PtPdIr2Si4 (space group Pm)
functional: GGA-PBE
ΔEf: -0.69 eV per atom

PbMgSSe (space group Pmm2)
functional: GGA-PBE
ΔEf: -0.81 eV per atom

BaSrCu4O4 (space group I-4m2)
functional: MACE-MPA-0+D3(BJ) (machine-learned potential)
ΔEf: -1.44 eV per atom

Ca3Co2Ge3 (space group Cmcm)
functional: GGA-PBE
ΔEf: -0.47 eV per atom

Pb2LaTaO6 (space group R-3)
functional: GGA-PBE
ΔEf: -2.34 eV per atom

Ga3AlN3Sb (space group Pmm2)
functional: WC
remark: doubtful: it includes the strain energy of another functional's geometry
ΔEf: -0.34 eV per atom

MgCdZn2Te4 (space group Pm)
functional: GGA-PBE
ΔEf: -0.55 eV per atom

NaCl-type sodium bromide
functional: PET-MAD-S 1.6 (machine-learned potential)
ΔEf: -1.91 eV per atom
experiment: formation enthalpy = -361 kJ/mol (cubic, 298 K)

Pb2ZrTiO6 (space group P4/mmm)
functional: r²SCAN
ΔEf: -2.62 eV per atom

Hf3TiO8 (space group Amm2)
functional: r²SCAN
remark: doubtful: it includes the strain energy of another functional's geometry
ΔEf: -3.70 eV per atom

TaWMoAs3 (space group Amm2)
functional: GGA-PBEsol
ΔEf: -0.26 eV per atom

GeSi4C5 (space group R3m)
functional: optB88-vdW
remark: doubtful: it includes the strain energy of another functional's geometry
ΔEf: -0.15 eV per atom